crystal  space group  system  theory  result
rocksalt LaS  -  P = 0.5 GPa  WC  DOS within ~0.2 eV of EF 0.546 states/eV per atom; ⟨vF⟩ 7.223 10⁵ m/s
WSnSe4  P-6m2  ε_biax = -2.4% in the (0001) plane  rev-vdW-DF2  lattice parameter along the a axis 3.424 Å; c 13.49 Å; mass per unit volume 7.501 g/cm3; avg. NN distance rNN 2.668 Å; shortest Se–neighbor distance in the first coordination shell 2.570 Å; longest Se–neighbour distance in the first coordination sphere 2.766 Å
Ge3N4  I-43d  -  GGA-PBE  energy relative to the P63/m phase 58.42 meV atom⁻¹
HfWCo2  P4/mmm  -  GGA-PBEsol  DOS within ~0.2 eV of EF 0.958 states/eV per atom; ⟨vF⟩ 2.987 10⁵ m/s
ScAlN2  R-3m  R-3m-ordered, unlike-pair fraction 25%  PET-OMat-S (machine-learned potential)  volume per atom 10 Å^3/atom
ZrTiN2  P-6m2  -  r2SCAN+SOC  calculated VBM–CBM gap 0.0 eV
Ag2CuAl  P2/m  -  r²SCAN  mass per unit volume 8.372 g/cm3; avg. NN distance rNN 2.625 Å
Hf3TaSe7Te  P3m1  +3% uniaxial strain along [0001]  r²SCAN  DOS within ~0.4 eV of EF 0.255 states/eV per atom
FeNbSe4  Cm  -  PBE+D3(BJ)  total density of states (TDOS) at EF 0.321 states/eV per atom
CsPbCl2Br  P4/mmm  -2.4% biaxial strain in the (100) plane  PET-OMAD-S+D3(BJ) (machine-learned potential)  energy difference ΔE with respect to the unstrained lattice 9.507 meV atom⁻¹; mean in-plane stress σ∥ (positive = tensile) -1.890 GPa
Sc2Te3  -  sheet  HSE  valence band maximum below the vacuum level 5.6 eV
Hf2Zr2SnS10  P-3m1  -  r2SCAN+rVV10  calculated Eg (direct) 1.752 eV